We ran transition-state theory on optB88-vdW//r²SCAN+rVV10 on the reaction Hf(NEtMe)4 → HfC12H32N4(H)* (in which the surface's O-H bond parts, with what it took from the surface in brackets; Hf(NEtMe)4 = tetrakis(ethylmethylamido)hafnium) at a full inhibitor layer of bis(dimethylamino)dimethylsilane (bound by SiMe2(NMe2)2 + H* → SiC4H12N* + C2H7N; 1.7 per nm²), less one molecule per cell, on amorphous HfO2 with 6.7 OH per nm² (1.19 nm² cell, gas at 10 Pa) (remark: not checked against measurements; a product has no bond to the surface, and might desorb; crowded by its periodic images; one patch of a glass that a learned potential made; the product can fall back, so it assumes a further step that takes 1 s; with estimated vibrations) and found that its log10 of the net rate per site in s⁻¹ at 150 °C, ignoring competing reactions is -2.2, its log10 of the net rate per site in s⁻¹ at 250 °C, ignoring competing reactions is -2.6 and its log10 of the net rate per site in s⁻¹ at 350 °C, ignoring competing reactions is -5.1.
We ran r²SCAN ΔSCF on r²SCAN+rVV10 geometries on a C atom (in C9H24N3Zr; bonded to 2 H, N and C; C-N 1.47 Å, C-C 1.53 Å) of reacted Zr(NEtMe)4 (split into C9H24N3Zr (on O and Si) and C3H8N (on Si)) on dehydrated a-SiO2 (strained, exposed Si sites, 1.4 free OH nm⁻²) (coverage 0.69 × 10¹⁴ cm⁻²) (remark: its lab check passed, but had no case like this; one small patch, and a learned potential made the glass; the surface is metastable, as it has a lower form; other products may be lower) and found that its C 1s core ionization energy (relative to the vacuum level of the surface with no adsorbate, calibrated using one experimental peak) is 290.36 eV.
We ran DFT (r2SCAN) on an O atom (bonded to 1 In, 1 Ga and 2 Zn; 2.66 Å from the defect) at interstitial H (charge -1; as H on metal; nearest metals Zn at 1.7 Å, In at 2.0 Å, Zn at 2.4 Å, Zn at 3.1 Å and Ga at 3.3 Å) in amorphous InGaZnO_x (In/Ga/Zn molar ratio 1/1/4) (remark: not checked against measurements; a learned potential made the glass; usually not the lowest form at this charge; without the cell's charged background, about 0.2 eV higher per unit of positive charge; with the core hole its sign may differ) and found that its initial-state ΔBE(O 1s) vs. the O mean in the defect-free film is -0.09 eV and its initial-state oxygen 1s core-electron binding energy minus that of the same atom without the defect is -0.25 eV.
We ran r²SCAN+rVV10 on P42/nmc HfO2 containing 3.12 cation% La, 3.12 cation% Gd and compensating vacancies on 1.56% of O sites (stress-free, Hf30LaGdO63 SQS supercell, one configuration) (remark: the tetragonal cell is distorted, and is tetragonal only on average) and found that its volume per cation is 33.55 Å^3.